First-principles data

| crystal | system | functional | remark | lasting energy change (of the relaxed slab and whatever left it, at rest, over the untouched slab and the free projectile) [eV] |
|---|---|---|---|---|
| bromine-terminated silicon (100) in the 2×1 reconstruction (one Br at each end of every dimer) | one impact of a neutral 25 eV Ar atom, incident along the normal, aimed at a point 0.1 Å from the highest Si atom, on a line that passes 0.77 Å from Br 2.1 Å above the top and 0.10 Å from Si at the top, slab at 0 K | PBEsol on r²SCAN geometries | not checked against measurements; one trajectory, not a mean | 3.24 |
| fluorinated m-HfO2(-111) slab with F coverage of 18.3 nm⁻² | one impact of a neutral 15 eV Ar atom, incident along the normal, aimed at a point 0.1 Å from the middle of the widest gap between the top atoms, on a line that passes 1.73 Å from F 1.0 Å above the top and 1.85 Å from F 0.3 Å above the top, slab at 0 K | r²SCAN+rVV10 on r²SCAN geometries | not checked against measurements; one trajectory, not a mean; too near zero to tell its sign | 0.02 |